Simulation summary

r2SCAN+U run on K₂CuCrF₆ (potassium copper chromium fluoride) [Fm3̄m] finished: magnetization M = 0.0 Bohr magnetons per atom
r2SCAN run on AsOSmZn [P4/nmm] finished: volumetric mass density = 7.11 g/cm^3, ΔE vs. competing phases = -72 meV/atom
r2SCAN+rVV10 run on Nb₃Al₂C (niobium aluminum carbide) [P4₁32], (2 1 1)-oriented surface finished: work function Φ = 3.9 eV
r2SCAN run on Mg₃Pt₃Au₂B (magnesium platinum gold boride) [Pmc2₁], (0 3 1)-oriented surface finished: surface energy per unit area = 1.2 J m⁻²